Computed values

Calculations on an isolated C⁰–Sn⁰ atom pair (most stable electronic state found) with scalar-relativistic r2SCAN yield a highest occupied one-electron energy level at an internuclear separation of 1.6 Å of -5.95 eV and a highest occupied one-electron energy level at an internuclear separation of 1.8 Å of -5.41 eV.